r²SCAN on HSE06 geometries gives In on Hf's site in HfO2 (space group Pca21) (charge -2, spin 1/2, about C1 symmetry, nucleus: O with 2 Hf at 2.03 Å and 1 In at 2.15 Å, 2.15 Å from the atom with the most spin) (remark: this charge is never the stable one; the electron may be partly the host's own; in a test radical the isotropic part was over 25% off the all-electron value) an isotropic ¹⁷O hyperfine coupling a of -104 MHz and an axial ¹⁷O hyperfine coupling b (A∥ = a + 2b) of -8.01 MHz.